{"compound": "CoGa2", "space_group": "P4/mmm", "method": "rev-vdW-DF2", "lowest optical-branch frequency at the BZ center (negative for an imaginary mode) [cm^-1]": 115.6}